First-principles data

compound & space group & system & method & remark & result \\
\hline
Ga₅Ho₃ (111) surface & Cmcm & - & RPBE & - & hydrogen adsorption energy calculated with the RPBE functional -0.42 eV \\
TaFeRu2 & Fm-3m & (110) surface, slab: large & RPBE & - & hydrogen adsorption energy calculated with the RPBE functional -0.65 eV \\
Ge₁₂RhRu₇ (011) surface & P2₁2₁2 & - & RPBE & - & hydrogen adsorption energy calculated with the RPBE functional -0.20 eV; hydrogen adsorption energy minus sulfur adsorption energy calculated with the RPBE functional 0.68 eV \\
HfSn₂ (112̄1) surface & P6₂22 & - & RPBE & - & hydrogen adsorption energy calculated with the RPBE functional -0.40 eV \\
PtRu₂TeTi₂ (001) surface & I4/mmm & slab: large & RPBE & - & hydrogen adsorption energy calculated with the RPBE functional 0.06 eV; RPBE adsorption energy of OOH 4.43 eV; RPBE adsorption energy difference ΔE_H − ΔE_OOH -4.37 eV \\
As₂PaY (001) surface & I4₁/amd & - & RPBE & - & hydrogen adsorption energy calculated with the RPBE functional 0.19 eV; RPBE adsorption energy of CO -0.67 eV; RPBE adsorption energy difference ΔE_H − ΔE_CO 0.86 eV \\
MnN₂Ta (010) surface & Cmcm & slab: large & RPBE & - & hydrogen adsorption energy calculated with the RPBE functional -0.82 eV \\
irarsite (IrAsS) & P213 & (100) surface & RPBE & - & hydrogen adsorption energy calculated with the RPBE functional -0.37 eV \\
Na2MgGeO4 & I-4 & (100) surface & RPBE & - & hydrogen adsorption energy calculated with the RPBE functional 0.25 eV \\
Cu₅Zn₈ (110) surface & I4̄3m & - & RPBE & relaxed again to a volume 9% larger than its try's & hydrogen adsorption energy calculated with the RPBE functional 0.09 eV; RPBE adsorption energy of OH 0.06 eV; RPBE adsorption energy difference ΔE_H − ΔE_OH 0.03 eV \\
CoGa₂Rh (110) surface & Fm3̄m & - & RPBE & - & hydrogen adsorption energy calculated with the RPBE functional -0.18 eV \\
Mn₅N₂Ru (010) surface & Cmmm & slab: large & RPBE & - & hydrogen adsorption energy calculated with the RPBE functional -0.11 eV; nitrogen adsorption energy calculated with the RPBE functional -0.70 eV; hydrogen adsorption energy minus nitrogen adsorption energy calculated with the RPBE functional 0.59 eV \\